amorphous Si3N4 with 4.3 NH2 and 4.3 NH per nm², surface Si atom (bonded to 3 N, and to O of the adsorbate; 1.4 Å below the adsorbate-free surface's top heavy atom) beside intact adsorbed RuO4, coverage 0.86 per nm²
functional: r²SCAN+rVV10
remark: one small patch, and a learned potential made the glass; the surface is metastable, as it has a lower form; a bond of the surface opens
min. Si-N bond distance: 1.71 angstrom
distance from Si to its farthest bonded N neighbor: 1.79 angstrom
surface–adsorbate Si–O bond length: 1.66 angstrom

gaseous tetrakis(isocyanato)silane (Si(NCO)4), Si atom (bonded to 4 N), isolated molecule
functional: r²SCAN+rVV10
min. Si-N bond distance: 1.68 angstrom
distance from Si to its farthest bonded N neighbor: 1.69 angstrom